DFT results

Within r2SCAN, an O atom (bonded to 1 Ga and 2 Zn; 3.39 Å from the defect) at interstitial H (charge -1; as H on metal; nearest metals Ga at 1.5 Å, Ga at 2.5 Å, Zn at 2.8 Å, Ga at 3.3 Å and Ga at 3.4 Å) in low-density non-crystalline InGaZnO4 (mass density 5.53 g/cm³) (remark: not checked against measurements; a learned potential made the glass; usually not the lowest form at this charge; includes a lasting rearrangement of the glass; without the cell's charged background, about 0.2 eV higher per unit of positive charge; with the core hole its sign may differ) is found to have an O 1s binding energy shift in the initial-state approximation, relative to the O mean in the pristine film of -0.25 eV and an initial-state oxygen 1s core-electron binding energy minus that of the same atom without the defect of -0.06 eV.